anatase TiO2 was studied in PBE+U, where its energy relative to the P3121 phase equals -65.25 meV/atom.